Calculated properties

At the HSE12 level, Cs2TeBr3Cl3 in Cm shows a theoretical minimum direct energy gap of 3.536 eV, a harmonic average of the effective mass of holes over crystal directions of 1.562 m_0, a Hill shear modulus of 4.70 GPa, an E_VRH of 11.84 GPa, a Poisson's ratio (Voigt–Reuss–Hill average) of 0.261 and a v_L (polycrystal) of 1.979 km/s.

According to PBEsol, LiLuNiSn in F-43m ((001) in-plane biaxial strain of -2%) has a lowest zone-centre optic mode frequency (negative when imaginary) of 142.7 cm^-1.

At the vdW-DF2 level, Ag2CuSbSe4 in I-42m shows a theoretical energy gap of 0.00 eV.

At the HSE06 level, NaCa4B3N6 in Im-3m shows a theoretical minimum direct energy gap of 3.879 eV.

According to PBEsol, NaAu2Cl3 in I4/mmm has a bulk modulus B_0 of 24 GPa.

According to PBEsol, MgCd3S2Se2 in R3m has a volume of 20.5 A^3/atom.

At the GAM level, YAu2Si2 in I4/mmm shows a volume of 18.0 A^3/atom.

At the r2SCAN+SOC level, ZrVW2N2 in Amm2 shows a volume of 12.7 A^3/atom.

At the r2SCAN+D4 level, K4Na2Li2Te3Se in Fmm2 shows an electron band mass of 0.26 m_0.

According to HSE06, W3Ta in Ama2 has a theoretical energy gap of 0.00 eV.

At the MACE-MPA-0 (machine-learned potential) level, Cu2ZnGa2Se5 in Cm shows a lowest zone-centre optic mode frequency (negative when imaginary) of 47.98 cm^-1.

At the rigid-ion Morse (force field) level, Mg3Zn4O7 in R3m (remark: without LO-TO splitting) shows a highest optical phonon frequency at Γ of 715 cm^-1.

According to PBEsol, TiRhCu2 in P4/nmm has a density of states within about 0.2 eV of the Fermi energy of 0.666 states/eV per atom.

At the PBEsol+D3(BJ) level, Li10N3Br in P-6m2 ((0001) in-plane biaxial strain of +2%) shows a volume of 13.0 A^3/atom.

At the r2SCAN level, Hg2InAlI4 in P1 ((001) in-plane biaxial strain of +2.25%) (remark: without LO-TO splitting) shows a highest optical phonon frequency at Γ of 332 cm^-1.

At the r2SCAN level, RbAg3Te2 in P-3m1 ((0001) in-plane biaxial strain of +0.8%) shows a lowest zone-centre optic mode frequency (negative when imaginary) of 36.28 cm^-1, an average high-frequency dielectric constant of 5.076, a direction-averaged n(0) of 2.253 and a Δn (n_e − n_o) of -0.137.

According to PBEsol, Ca3Cd2 in Immm has a lowest zone-centre optic mode frequency (negative when imaginary) of 51.40 cm^-1.

According to r2SCAN, magnesium dioxide (MgO2) in Pa-3 has a lowest zone-centre optic mode frequency (negative when imaginary) of 227.2 cm^-1, an average high-frequency dielectric constant of 2.849, a direction-averaged n(0) of 1.688 and a Δn (n_e − n_o) of 0.000.

At the r2SCAN level, CsAuS in Cmcm shows a formation energy from the elements of -0.93 eV atom⁻¹.

At the HSE06 level, Zr6InGa in Pm-3 shows a formation energy from the elements of -0.27 eV atom⁻¹.

At the LAK level, HfZrSiP in R3m shows a density of states within about 0.2 eV of the Fermi energy of 0.566 states/eV per atom and a Fermi velocity averaged over the Fermi surface of 3.370 10⁵ m/s.

According to AM05, Be4S3O in P-43m has a static ε_r of 8.5.

According to SevenNet-l3i5 (machine-learned potential), VNb5N6 in R32 has a lowest zone-centre optic mode frequency (negative when imaginary) of 134.7 cm^-1.

At the HSE06 level, Au2AgZn in P4mm shows a theoretical energy gap of 0.00 eV.

According to WC, KNaZnTe2 in I-4m2 has a formation energy from the elements of -0.71 eV atom⁻¹.

According to MACE-MPA-0 (machine-learned potential), Ag2Ga2TeSe3 in C2 has a formation energy from the elements of -0.42 eV atom⁻¹.

At the r2SCAN level, AlBAsSb in Pmm2 (+1% biaxial strain in the (001) plane) shows a volume of 21.1 A^3/atom.

At the AM05 level, TaNi5Al4 in P4/mmm shows a volume of 12.1 A^3/atom.

According to LDA, SrGa2S2Se2 in Cccm (remark: doubtful: it includes the strain energy of another functional's geometry) has a formation energy from the elements of -1.15 eV atom⁻¹.

At the r2SCAN level, Ti2AlC in R3m shows a volume of 13.9 A^3/atom.

At the r2SCAN level, Na2TlBiBr6 in R3 shows a formation energy from the elements of -1.36 eV atom⁻¹.

At the r2SCAN+D3(BJ) level, K3LiO2 in Ibam shows a volume of 19.1 A^3/atom.